Calculated properties

HSE06 gives a Na substitutional on Mg neighboring a missing O atom in rock salt magnesium oxide (charge 0, spin 1/2, about C4v symmetry, nucleus: Mg with 5 O at 2.03 to 2.09 Å, with the most spin) (remark: the isotropic part lacks core polarization) an isotropic hyperfine constant a(²⁵Mg) of -16.1 MHz and a ²⁵Mg axial hyperfine parameter b (A∥ = a + 2b) of -1.75 MHz.